Computed values

bare Mo(110) slab, reaction Mo(cht)(CO)3 → Mo(cht)(CO)3* (between the inhibitors; Mo(cht)(CO)3 = tricarbonyl(cycloheptatriene)molybdenum) at a full inhibitor layer of ethanol (bound by EtOH → C2H5O* + ½ H2; 5.9 per nm²), less one molecule per cell,, 1.54 nm² supercell; optB88-vdW//r2SCAN+rVV10 (remark: not checked against measurements; the inhibitors move aside, over an unknown barrier; the reference layer relaxed to a lower form); reaction energy (from the separated reactants to the adsorbed products): -3.46 eV
the reaction Ti(NH3)F* → TiF* + NH3* on N/Ti-terminated TiN(100); optB88-vdW//rev-vdW-DF2 (remark: this method puts whole depositions too far uphill); reaction energy (each species adsorbed separately): 0.34 eV
H loss from CHNH* to give CNH* and H* on Si-terminated C49-TiSi$_2$(021) (a axis shortest, b axis longest); r2SCAN+rVV10//rev-vdW-DF2 (remark: not checked against measurements); reaction energy (each species adsorbed separately): 0.25 eV
dissociation of adsorbed SiHI$_2$ into SiI$_2$* and H* on Si-terminated t-WSi$_2$(112) (tetragonal); r2SCAN+rVV10//rev-vdW-DF2 (remark: not checked against measurements; a pose with a barely broken bond is lower); reaction energy (each species adsorbed separately): -0.50 eV
the reaction RuO3(OH)* + H* → RuO3* + H2O* on Ru(10-11); rev-vdW-DF2 (remark: this method puts whole depositions too far uphill; a bond is so stretched that an adsorbate may be little more than its pieces); reaction energy (each species adsorbed separately): 0.67 eV
SiCl$_3$F* → SiCl$_2$F* + Cl* on the Si-terminated (10-11) surface of hexagonal MoSi$_2$; RPBE//rev-vdW-DF2 (remark: not checked against measurements); reaction energy (each species adsorbed separately): -0.25 eV
splitting of Al(CH₃)Cl₂* into AlCl₂* + CH₃* on the mixed aluminum/nickel-terminated NiAl(110) surface; r2SCAN+rVV10//rev-vdW-DF2 (remark: this method puts whole depositions too far uphill); reaction energy (each species adsorbed separately): 0.27 eV
amorphous Si$_{40}$O$_{70}$ (SiOₓ, x = 1.75), reaction Si-Si + HF → Si-F + H-Si of one molecule with one Si-Si bond, cleaving one typical 2.38 Å bond, attacked Si center with 3 O and 1 Si ligands, leaving Si with 3 O and 1 Si, angles to the bond at the leaving atom 109°, 110° and 117°; r2SCAN on r2SCAN+rVV10 geometries (remark: the same calculation in r2SCAN+rVV10 missed its lab check on reaction energies; the glass is a bond-switching model); reaction energy (from the free gas and the empty glass, negative if favourable): -1.02 eV
OH-terminated amorphous SiO$_2$ (4.1 OH nm⁻²), reaction [CH3O3S]* + Ru(tmm)(CO)3 → [CH3O3S]Ru(tmm)(CO)2* + CO (Ru(tmm)(CO)3 = tricarbonyl(trimethylenemethane)ruthenium) at a full inhibitor layer of methanesulfonic acid (bound by MeSO3H + OH* → CH3SO3* + H2O; 3.4 per nm²), 1.45 nm² supercell; r2SCAN+rVV10 (remark: not checked against measurements; one patch of a glass that a learned potential made; the slab has a lower form); reaction energy (from the separated reactants to the adsorbed products): 1.34 eV; reaction energy (from the separated reactants to the separated products): 1.49 eV
chlorine transfer from adsorbed SiCl₂CH₃ to the Si-terminated TiSi(210) surface (b < c < a setting) to form adsorbed SiClCH₃; RPBE//rev-vdW-DF2 (remark: not checked against measurements); reaction energy (each species adsorbed separately): -0.11 eV
elementary step CH$_3$CH$_2$CHC* + * → CH$_3$CHCHC* + H* on CoSi$_2$(111) with Si termination; optB88-vdW//rev-vdW-DF2 (remark: not checked against measurements); reaction energy (each species adsorbed separately): 0.12 eV
non-crystalline Si$_3$N$_4$ with 4.3 surface NH$_2$ and 4.3 surface NH per square nanometer, reaction W(CO)6 → WC6O6* (in which the surface's Si-N bond parts), 1.16 nm² supercell; rev-vdW-DF2//r2SCAN+rVV10 (remark: not checked against measurements; its edge-sharing tetrahedra may be unusually reactive; one patch of a glass that a learned potential made; the slab has a lower form); reaction energy (from the separated reactants to the adsorbed products): -0.93 eV
otherwise clean Si$_{0.25}$Ge$_{0.75}$(001)-(2×1) strained to the Si lattice constant (−3.0%), reaction Cl* + H* → HCl(g) (recombinative desorption) at the two atoms of one dimer (Si-Cl and Si-H), 2.36 nm² surface cell; RPBE//r2SCAN+rVV10 (remark: not checked against measurements; one random arrangement of the alloy); reaction energy (to the separated products): 2.18 eV; reaction energy (to the adsorbed products, before desorption): 2.15 eV; desorption energy of the gaseous product: 0.03 eV
cyclo[CCH(O)CHCHCHCH$_2$](ads) + O(ads) → cyclo[CCH(O)CHCHCHCH](ads) + OH(ads) on Rh(211); optB88-vdW//rev-vdW-DF2 (remark: not checked against measurements); reaction energy (each species adsorbed separately): -0.38 eV
CH$_2$CHCHCHO* → CH$_2$CHCHCO* + H* on Ir(211); rev-vdW-DF2 (remark: not checked against measurements); reaction energy (each species adsorbed separately): 0.02 eV
fluorinated (-111) facet of m-HfO$_2$ carrying 18.3 F per square nanometre, ligand transfer F* + AlCl(CH3)2 → CH3* + AlFCl(CH3), which hands CH3 to a top Hf atom (originally bonded to 5 F and 3 O; already with 1 CH3 in place of as many F), 1.31 nm² surface cell; RPBE//r2SCAN+rVV10 (remark: not checked against measurements; a surface atom is also pulled from its site; the starting surface has a lower form; the surface is metastable, as it has a lower form); reaction energy (from the separated reactants to the adsorbed products, before desorption): -1.01 eV
non-crystalline SiC hydrogenated to 42 at.% H (cell formula Si$_{40}$C$_{44}$H$_{60}$), reaction Si-CH3 + H2O → Si-OH + CH4 of one molecule with one Si-CH3 bond, lowest value found among bonds of this type; rev-vdW-DF2 on r2SCAN+rVV10 geometries (remark: the same calculation in r2SCAN+rVV10 missed its lab check on reaction energies; the glass is a bond-switching model); reaction energy (from the free gas and the empty glass, with the by-product removed to the gas, negative if favourable): -1.29 eV
otherwise adsorbate-free Si(001)-(2×1), reaction CH3* → CH2* + H* (decomposition of an adsorbed fragment; the group's H moves to a surface Si atom that is two bonds from its site, and its C atom bonds to a surface Si atom that is bonded to its site) at the two atoms of one dimer (Si-CH3 and Si-H), 2.36 nm² surface cell; HSE06-D3(BJ)//r2SCAN+rVV10 (remark: not checked against measurements; a bare dimer is flat rather than buckled in some state; a state with two lone dangling bonds may have a lower, spin-polarized form); reaction energy: 0.43 eV
reaction Sc(acac)2* → Sc(acac)* + acac* on Al/Sc-terminated Al3Sc(111), acac: acetylacetonate; RPBE//rev-vdW-DF2 (remark: this method puts whole depositions too far uphill); reaction energy (each species adsorbed separately): -0.34 eV
SiHF$_3$* dissociation to SiHF$_2$* + F* on Si-terminated RhSi(011), a MnP-type structure indexed with b < a < c; optB88-vdW//rev-vdW-DF2 (remark: not checked against measurements); reaction energy (each species adsorbed separately): -1.00 eV
amorphous As2Se3, reaction As-Se + H2O → As-OH + H-Se of one molecule with one As-Se bond, at one 2.4 Å bond picked for a low transition state and for a low product, with the attacked As bonded to 3 Se, and the leaving Se to 2 As at an angle of 86° to the bond; r2SCAN on r2SCAN+rVV10 geometries (remark: the same calculation in r2SCAN+rVV10 missed its lab check on reaction energies; a learned potential made the glass; the molecule falls apart with next to no barrier); reaction energy (from the free gas and the empty glass, negative if favourable): 0.48 eV
NH$_2$/NH$_3$-terminated AlN(0001) (3:1 ratio, all topmost Al sites occupied), etch step *Al + *NH2 + HF(g) → *Al-F + NH3(g) (HF turning NH2 into NH3), 1.00 nm² surface cell; r2SCAN+rVV10 (remark: not checked against measurements; the polar slab has an unscreened field); reaction energy (from the separated reactants to the separated products): -1.65 eV; reaction energy (from the separated reactants to the separated products, at the best site found): -1.71 eV; reaction energy (from the separated reactants to the adsorbed products, before desorption): -0.52 eV
step Cu(CH$_3$NC(CH$_3$)NCH$_2$)* → Cu* + CH$_3$NC(CH$_3$)NCH$_2$* on the Al-terminated θ-CuAl$_2$(001) surface; optB88-vdW//rev-vdW-DF2 (remark: this method puts whole depositions too far uphill; the surface itself rearranges); reaction energy (each species adsorbed separately): -0.34 eV
hydroxylated m-ZrO$_2$(-111) surface (4.5 bridging OH/nm²), reaction [C6H6N]* + Ru(tmm)(CO)3 → [C6H6N]Ru(tmm)(CO)2* + CO (Ru(tmm)(CO)3 = tricarbonyl(trimethylenemethane)ruthenium) at a full inhibitor layer of aniline (bound by aniline + OH* → C6H6N* + H2O; 2.3 per nm²), less one molecule per cell,, 1.33 nm² supercell; rev-vdW-DF2//r2SCAN+rVV10 (remark: not checked against measurements; the separated products may be too high); reaction energy (from the separated reactants to the separated products): 1.03 eV
the reaction CH2NH* → CH2* + NH* on Si-terminated Mo3Si(110); optB88-vdW//rev-vdW-DF2 (remark: not checked against measurements); reaction energy (each species adsorbed separately): -0.24 eV
OSG network (SiCOH) of composition Si$_{22}$C$_{22}$O$_{33}$H$_{66}$ with as many CH3 groups as silicon atoms, reaction Si-O + HBr → Si-Br + H-O of one molecule with one Si-O bond, at one 1.64 Å bond picked for a low transition state, with the attacked Si bonded to O at 1.61, O at 1.64, O at 1.64 and C at 1.84 Å, and the leaving O to 2 Si at an angle of 127° to the bond; r2SCAN+rVV10 (remark: this method missed its lab check on reaction energies; the glass is a bond-switching model); reaction energy (from the free gas and the empty glass, negative if favourable): 0.20 eV
breakdown of CH$_3$CO already adsorbed on cobalt (0001) into CH$_3$* and CO*; rev-vdW-DF2 (remark: not checked against measurements); reaction energy (each species adsorbed separately): -0.58 eV
organosilicate glass (SiCOH) with CH3/Si = 2/3 (Si$_{27}$C$_{18}$O$_{45}$H$_{54}$ model), reaction Si-O + HBr → Si-Br + H-O of one molecule with one Si-O bond, on average for 3 bonds taken as representative; r2SCAN+rVV10 (remark: this method missed its lab check on reaction energies; the glass is a bond-switching model); reaction energy (from the free gas and the empty glass, negative if favourable): 0.53 eV
disordered RuO2 layer on Ru(0001), with 3.8 OH per nm² (a model of ruthenium's native oxide), reaction MoCl5 → MoCl4* + Cl*, 1.57 nm² cell; r2SCAN+rVV10 (remark: not checked against measurements; one patch of a glass that a learned potential made; other bonds change too); reaction energy (from the separated reactants to the adsorbed products): -2.77 eV
cyclo[CCCHCHCH]* → CCHCHCHC* on Al-terminated Al$_3$Ta(110); RPBE//rev-vdW-DF2 (remark: not checked against measurements); reaction energy (each species adsorbed separately): 0.31 eV
surface reaction [Al(CH$_3$CH(CH$_3$)O)I]_ad → [Al(CH$_3$CH(CH$_3$)O)]_ad + I_ad on γ-TiAl(110) terminated by Al; RPBE//rev-vdW-DF2 (remark: this method puts whole depositions too far uphill); reaction energy (each species adsorbed separately): 0.50 eV
elementary step CH$_3$CHCH$_2$* + * → CH$_3$CCH$_2$* + H* on RuAl(100) with Al termination; r2SCAN+rVV10//rev-vdW-DF2 (remark: not checked against measurements); reaction energy (each species adsorbed separately): 0.53 eV